{"compound": "reaction Cu(P(CH3)3)(acac)* → Cu(CH3C(O)CHC(CH2)O)(P(CH3)3)* + H* on Al-terminated θ-CuAl2(001) precovered with 21.9 Cu per nm²", "system": "1.83 nm² cell, acac: acetylacetonate", "method": "RPBE//rev-vdW-DF2", "remark": "the surface itself rearranges; counts from the reactant's rearranged layer; the top may be too high, as its layer is in a higher form than the reactant's; the layer is metastable", "transition-state energy referenced to the vapour-phase reactant [eV]": 0.83}
{"compound": "monoclinic ZrO2", "space_group": "P21/c", "system": "C on O's site next to Ge on Zr's site, charge -1, spin 1/2, on the O site with 4 Zr at a mean 2.21 Å, about C1 symmetry, nucleus: Zr with 6 O at 2.05 to 2.30 Å and 1 C at 2.37 Å, 2.37 Å from the atom with the most spin", "method": "PBEsol on HSE06 geometries", "remark": "this charge is never the stable one", "⁹¹Zr nuclear quadrupole coupling constant (NQCC) [MHz]": -29.4, "spin density integrated over the atom's Voronoi cell [electrons]": 0.060}
{"compound": "reaction Al(CH3)Cl2* → AlCl2* + CH3* on Al/Cu-terminated η2-CuAl(001) (axes b < c < a)", "method": "RPBE//rev-vdW-DF2", "E_a from the adsorbed reactant [eV]": 0.69, "transition-state energy referenced to the vapour-phase reactant [eV]": -0.56}
{"compound": "insertion reaction SiCl4 + GeH2 → GeH2ClSiCl3 in the gas phase", "method": "ωB97X-D3(BJ)", "Si···Cl distance for the cleaved bond in the product [Å]": 3.58, "Mayer bond index for the cleaved Si-Cl bond in the product": 0.03, "length of the new silicon–germanium bond in the reaction product [Å]": 2.35, "MBO of the newly formed Si–Ge bond in the product": 0.92, "length of the new germanium–chlorine bond in the reaction product [Å]": 2.15, "MBO of the newly formed Ge–Cl bond in the product": 1.01}